Calculated properties

tetragonal Sn4HgS2Te3 (space group #107), under an applied pressure of 1 GPa by r²SCAN => lattice constant a 4.257 Å, lattice constant c 31.38 Å, density 6.556 g/cm³, mean distance to the nearest neighbour 2.867 Å, mean distance from the Hg site to its first shell of neighbours 3.014 Å